[transition-state theory on r2SCAN+rVV10] β-Si3N4(0001) with 6.0 OH and 6.0 NH per nm², carrying the product of O-H* + MoCp2H2 → O-MoH(C5H5)2* + H2, reaction MoH(C5H5)2* + H2 → MoH2(C5H5)* + CpH, 1.50 nm² cell, gas at 10 Pa (remark: not checked against measurements; the slab has a lower form; with estimated vibrations): log10 of the frequency factor for reaction of the adsorbed molecule in s⁻¹ at 250 °C = 10.5, log10 of the rate constant from the adsorbed state in s⁻¹ at 250 °C = -8.9
[transition-state theory on r2SCAN+rVV10] bare Cu(111) slab, reaction [C5H7O2]* + HfCp2Me2 → Me* + [C5H7O2]Hf(C5H5)2Me* (HfCp2Me2 = bis(cyclopentadienyl)dimethylhafnium) at a full inhibitor layer of acetylacetone (enol) (bound by Hacac → C5H7O2* + ½ H2; 2.7 per nm²), 1.48 nm² supercell, gas pressure 10 Pa (remark: not checked against measurements; from a constrained structure, not a true saddle; the true top may be higher; with estimated vibrations): log10 of the frequency factor for reaction of the adsorbed molecule in s⁻¹ at 250 °C = 12.0
[transition-state theory on r2SCAN+rVV10] amorphous HfO2 with 6.7 OH/nm², reaction O-H* + Hf(NMe2)4 → O-Hf(NMe2)3* + HNMe2 (Hf(NMe2)4 = tetrakis(dimethylamido)hafnium) at a full inhibitor layer of phenylphosphonic acid (bound by PhPO3H2 + OH* → PC6H5O3* + H* + H2O; 3.3 per nm²), 1.19 nm² supercell, gas pressure 10 Pa (remark: not checked against measurements; a lower path may exist; one patch of a glass that a learned potential made; with estimated vibrations): log10 of the frequency factor for reaction of the adsorbed molecule in s⁻¹ at 250 °C = 9.9, log10 of the rate constant from the adsorbed state in s⁻¹ at 250 °C = -15.4
[transition-state theory on r2SCAN+rVV10] clean TiN (100) facet, reaction [C4H9S]* + MoCl5 → Cl* + [C4H9S]MoCl4* at a full inhibitor layer of butanethiol (bound by BuSH → C4H9S* + ½ H2; 5.6 per nm²), 1.78 nm² supercell, gas pressure 10 Pa (remark: not checked against measurements; from a constrained structure, not a true saddle; the adsorbed precursor is ionized, so this holds only at about one per cell; the reference layer relaxed to a lower form; the top may be a constrained point on the way into the layer; the top of the way in, as none of the reaction's own was located; with estimated vibrations): log10 of the frequency factor for reaction of the adsorbed molecule in s⁻¹ at 400 °C = 10.8
[transition-state theory on r2SCAN+rVV10] amorphous SiO2 with 4.1 OH/nm², reaction [C2H3O2]* + RuCpEt(CO)2 → [C2H3O2]Ru(C5H5)Et(CO)* + CO (RuCpEt(CO)2 = dicarbonyl(cyclopentadienyl)(ethyl)ruthenium) at a full inhibitor layer of acetic acid (bound by AcOH + OH* → C2H3O2* + H2O; 3.4 per nm²), less one molecule per cell,, 1.45 nm² supercell, gas pressure 10 Pa (remark: not checked against measurements; an unconfirmed saddle; one patch of a glass that a learned potential made; the slab has a lower form; with estimated vibrations): log10 of the frequency factor for reaction of the adsorbed molecule in s⁻¹ at 250 °C = 12.9, log10 of the rate constant from the adsorbed state in s⁻¹ at 250 °C = -11.0
[transition-state theory on r2SCAN+rVV10] bare W(110) slab, reaction HfCl4 → HfCl3* + Cl* at a full inhibitor layer of butylamine (bound by BuNH2 → C4H10N* + ½ H2; 6.1 per nm²), 1.48 nm² supercell, gas pressure 10 Pa (remark: not checked against measurements; a higher saddle may lie on the way; from a constrained structure, not a true saddle; the top may be a constrained point on the way into the layer; with estimated vibrations): log10 of the frequency factor for reaction of the adsorbed molecule in s⁻¹ at 250 °C = 11.3, log10 of the reverse rate constant in s⁻¹ at 250 °C = -0.4
[transition-state theory on r2SCAN+rVV10] amorphous WO3 with 4.1 OH/nm² (model of the native oxide on W), reaction Mo(PhEt)2 → C16H19Mo* + H* (by C-H scission; Mo(PhEt)2 = bis(ethylbenzene)molybdenum), 1.46 nm² supercell, gas pressure 10 Pa (remark: this method missed its lab check on sticking probabilities; a lower path may exist; an electron probably moves on adsorption; an upper limit; one patch of a glass that a learned potential made; the adsorbed molecule is an ion; with estimated vibrations): log10 of the frequency factor for reaction of the adsorbed molecule in s⁻¹ at 250 °C = 11.1, log10 of the rate constant from the adsorbed state in s⁻¹ at 250 °C = -24.8
[transition-state theory on r2SCAN+rVV10] bare Ru(0001) slab, reaction Ru(tmm)(CO)3 → C7H5O3Ru* + H* (by C-H scission; Ru(tmm)(CO)3 = tricarbonyl(trimethylenemethane)ruthenium) at a full inhibitor layer of (dimethylamino)dimethyl(octyl)silane (bound by SiMe2(nOct)(NMe2) → SiC12H28N* + ½ H2; 1.9 per nm²), 1.57 nm² supercell, gas pressure 10 Pa (remark: not checked against measurements; an unconfirmed saddle; with estimated vibrations): log10 of the frequency factor for reaction of the adsorbed molecule in s⁻¹ at 250 °C = 12.5, log10 of the rate constant from the adsorbed state in s⁻¹ at 250 °C = 5.2
[transition-state theory on r2SCAN+rVV10] Si(100)-(2×1), with one H on each dimer atom, carrying the product of Ru(chd)(CO)3 → Ru(chd)(CO)2* + CO, reaction RuH(chd)(CO)2* + H2 → RuH2(CO)2(chd·H)*, 1.18 nm² cell, gas at 10 Pa (remark: not checked against measurements; a higher saddle may lie on the way; a lower path may exist; other bonds change too): log10 of the frequency factor for reaction of the adsorbed molecule in s⁻¹ at 250 °C = 9.8
[transition-state theory on r2SCAN+rVV10] amorphous MoO3, OH coverage 4.1 nm⁻² (native MoOx model), reaction [C2H3O2]* + Ru(tmm)(CO)3 → [C2H3O2]Ru(tmm)(CO)2* + CO (Ru(tmm)(CO)3 = tricarbonyl(trimethylenemethane)ruthenium) at a full inhibitor layer of acetic acid (bound by AcOH + OH* → C2H3O2* + H2O; 4.1 per nm²), 1.46 nm² supercell, gas pressure 10 Pa (remark: not checked against measurements; a structure isn't fully relaxed; from a constrained structure, not a true saddle; one patch of a glass that a learned potential made; the reference layer relaxed to a lower form; with estimated vibrations): log10 of the frequency factor for reaction of the adsorbed molecule in s⁻¹ at 250 °C = 14.0, log10 of the rate constant from the adsorbed state in s⁻¹ at 250 °C = -3.4
[transition-state theory on r2SCAN+rVV10] bare Mo(110) slab, reaction Si(OH)(OtBu)3 → Si(OH)(OtBu)2* + OtBu* (Si(OH)(OtBu)3 = tris(tert-butoxy)(hydroxy)silane) at a full inhibitor layer of (dimethylamino)trimethylsilane (bound by SiMe3(NMe2) → SiC5H14N* + ½ H2; 2.0 per nm²), 1.54 nm² supercell, gas pressure 10 Pa (remark: not checked against measurements; a higher saddle may lie on the way; from a constrained structure, not a true saddle; the inhibitors move aside, over an unknown barrier; with estimated vibrations): log10 of the frequency factor for reaction of the adsorbed molecule in s⁻¹ at 250 °C = 11.8, log10 of the rate constant from the adsorbed state in s⁻¹ at 250 °C = -22.2